With GGA-PBEsol, we obtain for Cu(111)-supported Al4 cluster (lowest form found, unreacted with the surface) (remark: the same calculation in r2SCAN+rVV10 missed its lab check; a larger cell may hold a lower, longer shape) a per-atom dissociation energy of the supported cluster into isolated adatoms of 0.33 eV, an energy to remove one atom from the cluster as an isolated adatom of 0.53 eV, a ΔE per atom relative to bulk metal of 0.09 eV, a per-atom atomisation energy of the adsorbed cluster into gas-phase atoms, leaving the clean slab of 3.72 eV and a fragmentation energy into adsorbed clusters of 2 and 2 atoms of 0.71 eV.